Calculations on the (100) surface of HfCu4Zn4 (I4/mmm) (12.6 Å film) with r2SCAN meta-GGA yield an electron work function of 4.72 eV.